{"compound": "amorphous Fe66B18Nb16", "method": "r2SCAN", "remark": "a learned potential made the glass", "material density [g/cm^3]": 7.621, "⟨CN⟩": 12.1, "average nearest-neighbor bond length [Å]": 2.555, "formation energy per atom (E_form) [eV per atom]": 0.0270}
{"compound": "melt-quenched amorphous Ta-Ti-Zr-O (cation ratio Ta:Ti:Zr = 50:38:12)", "method": "r2SCAN", "remark": "a learned potential made the glass", "total dielectric constant (electronic + ionic)": 21.6}
{"compound": "melt-quenched amorphous Si₃₄.₈Al₇.₆O₁₀.₄N₄₇.₂", "method": "r2SCAN", "remark": "a learned potential made the glass", "total dielectric constant (electronic + ionic)": 8.67}
{"compound": "amorphous nickel-gold-phosphorus (61 at.% Ni, 22 at.% Au and 17 at.% P)", "method": "r2SCAN", "remark": "a learned potential made the glass", "material density [g/cm^3]": 11.15, "⟨CN⟩": 11.5, "average nearest-neighbor bond length [Å]": 2.559, "formation energy per atom (E_form) [eV per atom]": -0.166}
{"compound": "melt-quenched amorphous Ta-doped SiO₂ (19 cation % Ta)", "method": "a learned potential", "mass density ρm [g/cm^3]": 3.121, "number of atoms per unit volume [atoms/nm³]": 64.22, "mean coordination of the cations": 4.206}
{"compound": "melt-quenched amorphous germanium-arsenic-tellurium-selenium (24 at.% Ge, 18 at.% As, 13.9 at.% Te and 44.1 at.% Se)", "method": "r2SCAN+D3", "remark": "a learned potential made the glass", "formation energy per atom (ΔEf) [eV per atom]": -0.0739}
{"compound": "melt-quenched amorphous B-Si-Y-Zn-O (cation ratio B:Si:Y:Zn = 58:18:18:6)", "method": "r2SCAN+rVV10", "remark": "a learned potential made the glass", "material density [g/cm^3]": 3.041, "tensile modulus [GPa]": 62.4, "average cation coordination": 4.06, "average nearest-neighbor bond length [Å]": 1.760, "formation energy per atom (E_form) [eV per atom]": -2.84}
{"compound": "amorphous calcium-zirconium-boron-phosphorus (68 at.% Ca, 20 at.% Zr, 7 at.% B and 5 at.% P)", "method": "r2SCAN", "remark": "a learned potential made the glass", "material density [g/cm^3]": 2.281, "⟨CN⟩": 11.9, "average nearest-neighbor bond length [Å]": 3.612, "formation energy per atom (E_form) [eV per atom]": -0.0374}
{"compound": "melt-quenched amorphous germanium-tellurium-sulfur (28 at.% Ge, 32 at.% Te and 40 at.% S)", "method": "r2SCAN with HSE06's shift", "remark": "a learned potential made the glass", "real part of the refractive index at 1550 nm": 2.837}
{"compound": "amorphous Zn52Ga21W20Si7 oxide", "method": "r2SCAN+rVV10", "remark": "a learned potential made the glass", "material density [g/cm^3]": 5.482, "tensile modulus [GPa]": 64.4, "average cation coordination": 4.42, "average nearest-neighbor bond length [Å]": 1.905, "formation energy per atom (E_form) [eV per atom]": -1.98}
{"compound": "amorphous cobalt-iron-hafnium-boron (63 at.% Co, 7 at.% Fe, 5 at.% Hf and 25 at.% B)", "method": "r2SCAN", "remark": "a learned potential made the glass", "material density [g/cm^3]": 8.718, "⟨CN⟩": 11.9, "average nearest-neighbor bond length [Å]": 2.414, "formation energy per atom (E_form) [eV per atom]": -0.0574}
{"compound": "melt-quenched amorphous Zr-Ti-Nb-O (cation ratio Zr:Ti:Nb = 50:40:10)", "method": "r2SCAN+rVV10", "remark": "a learned potential made the glass", "material density [g/cm^3]": 4.740, "tensile modulus [GPa]": 119, "average cation coordination": 6.15, "average nearest-neighbor bond length [Å]": 2.047, "formation energy per atom (E_form) [eV per atom]": -3.41}
{"compound": "melt-quenched amorphous Si₂₇.₈Mg₁₀.₈O₅₁.₆N₉.₈", "method": "HSE06", "remark": "a learned potential made the glass", "calculated E_gap (incl. tail states) [eV]": 4.54}
{"compound": "melt-quenched amorphous silicon-carbon-nitrogen-oxygen (62 at.% Si, 14 at.% C, 18 at.% N and 6 at.% O, ρ = 2.593 g/cm³)", "method": "r2SCAN+rVV10", "remark": "a learned potential made the glass", "tensile modulus [GPa]": 167, "average nearest-neighbor bond length [Å]": 2.007, "formation energy per atom (E_form) [eV per atom]": -0.376, "mean normal stress (positive in compression) [GPa]": -3.1}
{"compound": "melt-quenched amorphous Al-Y-Si-O (cation ratio Al:Y:Si = 56:36:8)", "method": "r2SCAN", "remark": "a learned potential made the glass", "formation energy per atom (ΔEf) [eV per atom]": -3.357}
{"compound": "amorphous As24Sb13Ge11.5Se51.5", "method": "HSE06", "remark": "a learned potential made the glass", "calculated E_gap (excl. tail states) [eV]": 2.05}
{"compound": "melt-quenched amorphous Ti-La-Hf-O (cation ratio Ti:La:Hf = 47:33:20)", "method": "r2SCAN+rVV10", "remark": "a learned potential made the glass", "material density [g/cm^3]": 5.805, "tensile modulus [GPa]": 96.6, "average cation coordination": 6.16, "average nearest-neighbor bond length [Å]": 2.185, "formation energy per atom (E_form) [eV per atom]": -3.59}
{"compound": "melt-quenched amorphous Si₂₁.₁La₁₃.₆Al₃O₅₃N₉.₄", "method": "r2SCAN", "remark": "a learned potential made the glass", "total dielectric constant (electronic + ionic)": 12.2}
{"compound": "melt-quenched amorphous Al/Mg-doped SiO₂ (10 cation % Al and 5 cation % Mg)", "method": "HSE06", "remark": "a learned potential made the glass", "calculated E_gap (incl. tail states) [eV]": 6.03}
{"compound": "melt-quenched amorphous Ge-Ta-O (cation ratio Ge:Ta = 62:38)", "method": "r2SCAN", "remark": "a learned potential made the glass", "total dielectric constant (electronic + ionic)": 10.7}
{"compound": "melt-quenched amorphous Si-Mg-Al-O (cation ratio Si:Mg:Al = 44:36:20)", "method": "a learned potential", "mass density ρm [g/cm^3]": 2.601, "number of atoms per unit volume [atoms/nm³]": 77.81, "mean coordination of the cations": 4.315}
{"compound": "melt-quenched amorphous Zn-Ge-Sn-O (cation ratio Zn:Ge:Sn = 53:30:17)", "method": "r2SCAN with HSE06's shift", "remark": "a learned potential made the glass", "real part of the refractive index at 633 nm": 1.931}
{"compound": "amorphous C65Si23N12 at 2.592 g/cm³", "method": "r2SCAN+rVV10", "remark": "a learned potential made the glass", "tensile modulus [GPa]": 254, "⟨CN⟩": 3.37, "average nearest-neighbor bond length [Å]": 1.662, "formation energy per atom (E_form) [eV per atom]": 0.225, "mean normal stress (positive in compression) [GPa]": -1.1}
{"compound": "melt-quenched amorphous gallium-arsenic-antimony-selenium (28 at.% Ga, 22 at.% As, 5 at.% Sb and 45 at.% Se)", "method": "r2SCAN with HSE06's shift", "remark": "a learned potential made the glass; this method failed a lab check: Tauc gap, between like materials", "calculated optical band gap (Tauc) [eV]": 1.35}
{"compound": "amorphous cobalt-tantalum-iron-boron (72 at.% Co, 12 at.% Ta, 5 at.% Fe and 11 at.% B)", "method": "r2SCAN", "remark": "a learned potential made the glass", "material density [g/cm^3]": 10.17, "⟨CN⟩": 12.3, "average nearest-neighbor bond length [Å]": 2.513, "formation energy per atom (E_form) [eV per atom]": 0.0316}
{"compound": "melt-quenched amorphous tin-arsenic-antimony-selenium (15 at.% Sn, 20 at.% As, 35 at.% Sb and 30 at.% Se)", "method": "r2SCAN with HSE06's shift", "remark": "a learned potential made the glass; this method failed a lab check: Tauc gap, between like materials", "calculated optical band gap (Tauc) [eV]": 0.379}
{"compound": "melt-quenched amorphous Si-La-Ti-O (cation ratio Si:La:Ti = 54:35:11)", "method": "r2SCAN", "remark": "a learned potential made the glass", "total dielectric constant (electronic + ionic)": 12.3}
{"compound": "melt-quenched amorphous germanium-antimony-selenium (17 at.% Ge, 50 at.% Sb and 33 at.% Se)", "method": "r2SCAN with HSE06's shift", "remark": "a learned potential made the glass; this method failed a lab check: Tauc gap, between like materials", "calculated optical band gap (Tauc) [eV]": 0.446}
{"compound": "amorphous tungsten-iron-boron (58 at.% W, 15 at.% Fe and 27 at.% B)", "method": "r2SCAN", "remark": "a learned potential made the glass", "material density [g/cm^3]": 15.41, "⟨CN⟩": 11.8, "average nearest-neighbor bond length [Å]": 2.627, "formation energy per atom (E_form) [eV per atom]": 0.120}
{"compound": "amorphous B78C13H9 at 2.095 g/cm³", "method": "r2SCAN with HSE06's shift", "remark": "a learned potential made the glass; this method failed a lab check: refractive index", "real part of the refractive index at 633 nm": 3.288}
{"compound": "melt-quenched amorphous La-Ti-Ta-Hf-O (cation ratio La:Ti:Ta:Hf = 41:29:21:9)", "method": "r2SCAN+rVV10", "remark": "a learned potential made the glass", "material density [g/cm^3]": 6.400, "tensile modulus [GPa]": 96.0, "average cation coordination": 6.47, "average nearest-neighbor bond length [Å]": 2.236, "formation energy per atom (E_form) [eV per atom]": -3.53}
{"compound": "melt-quenched amorphous Al-La-Si-O (cation ratio Al:La:Si = 44:36:20)", "method": "a learned potential", "mass density ρm [g/cm^3]": 4.200, "number of atoms per unit volume [atoms/nm³]": 70.61, "mean coordination of the cations": 5.206}